Ag diffusion along the coincidence interface of Ru(0001) with Ti-terminated TiN(111), matched at 16:13 surface cells, rotated by 13.9°, TiN strained by 0.3% and 0.3% by PBEsol (remark: the same calculation in r2SCAN missed its lab check; an idealized interface) → relative energy of substitutional Ag, referenced to the most stable Ag state there 0.00 eV, substitutional silver–ruthenium vacancy pair energy relative to the most stable silver state there 1.53 eV